First-principles data

## orthorhombic SnAg<sub>3</sub>(001) surface
RPBE results
RPBE adsorption energy of O: 1.58 eV
RPBE-calculated adsorption energy E<sub>ads</sub> for OH: 0.38 eV
energy of adsorption of O minus that of OH using the Hammer–Hansen–Nørskov revised PBE (RPBE) functional: 1.20 eV

## InBiO<sub>2</sub>(10-11) surface (P6<sub>3</sub>/mmc)
r2SCAN results
E<sub>surf</sub>: 0.76 J/m^2

## SrBa<sub>15</sub>O<sub>4</sub>F<sub>24</sub> (Cm)
PBE0 results
calculated bandgap energy: 5.78 eV

## BaGe<sub>2</sub>P<sub>2</sub> (P4<sub>2</sub>mc)
G0W0 with spin-orbit coupling results
calculated bandgap energy: 1.32 eV

## Fe<sub>8</sub>Tc(115) surface (Fmmm)
r2SCAN results
WF: 4.45 eV

## TiTl<sub>2</sub>TeO<sub>6</sub> (R3)
HSE06 results
calculated E<sub>g</sub>^dir: 2.08 eV

## InRuY<sub>4</sub> (F-43m)
r2SCAN results
magnetic moment per atom: 0.00 μB/atom

## Pb7Ni8GeI8O48 (P1)
HSE06 results
volumetric mass density: 6.39 g/cc
ΔE vs. competing phases: 65 meV per atom

## TiTa63N64 (Fm-3m)
r2SCAN results
heat of formation: -1.01 eV per atom

## MoGa<sub>2</sub>O<sub>6</sub> (Pbcn)
G0W0 from r2SCAN results
calculated direct–fundamental quasiparticle gap difference (G₀W₀, electron–hole interaction neglected): 0.00 eV

## Rb<sub>5</sub>As<sub>2</sub>Br<sub>2</sub> (Cmce)
r2SCAN+rVV10 results
shear modulus G: 8 GPa
Young modulus: 20 GPa

## AlGeTe3 (P-31m)
an optimally tuned hybrid (PBE-based) results
tuned short-range exact-exchange mixing parameter: 28.8 %
WF spread Ω for the orbital used to tune the hybrid: 3.18 Å²

## Mo<sub>2</sub>PrKO<sub>8</sub> (C2/c)
the study of doping limits (r2SCAN, against HSE06's band edges) results
n-type Fermi-level pinning position below the conduction band edge: 0.16 eV
Fermi-level limit for hole doping, measured upward from the top of the valence band: 1.84 eV

## Sn<sub>2</sub>Cu<sub>5</sub>Te<sub>7</sub>(20-1) surface (C2)
r2SCAN results
WF: 4.93 eV

## MoTaCa<sub>2</sub>O<sub>6</sub> (P2<sub>1</sub>/c)
HSE06 results
calculated bandgap energy: 2.18 eV

## CuMg2AlSe4 (I-4)
r2SCAN results
K<sub>0</sub>: 59 GPa